First-principles data

Ga7AlAs8 (space group F-43m), interstitial Ta, an ordered alloy by HSE06 → closest tantalum–gallium distance, charge state +2 2.68 Å, closest tantalum–gallium distance, charge state +1 2.54 Å, closest tantalum–gallium distance, charge state 0 2.52 Å